First-principles data

r²SCAN+DMFT at 600 K, paramagnetic run on Ni18AlO38 (space group R-3), double counting: following, bands: r2scan, kelvin: 600 finished: DMFT-calculated electronic gap of the paramagnet = 0.0 eV, effective mass enhancement from dynamical mean-field theory = 1.09, γ per formula unit (DMFT) = 58.2 mJ/(mol K²), largest screened local moment along one axis from paramagnetic DMFT = 0.06 μ_B, maximum DMFT instantaneous local moment √⟨m_z²⟩ = 1.18 μ_B